First-principles data

At the LAK on r2SCAN geometries level, a Ga atom (bonded to 4 O; 3.55 Å from the defect) at interstitial H (charge +1; as a hydroxyl; nearest metals Ga at 2.3 Å, In at 2.6 Å, Ga at 2.7 Å, In at 2.9 Å and In at 2.9 Å) in non-crystalline In-Ga oxide of metal composition In:Ga = 1:5 (remark: such values missed their lab check; a learned potential made the glass) shows a ⁷¹Ga quadrupole coupling constant (C_Q) of 32.9 MHz.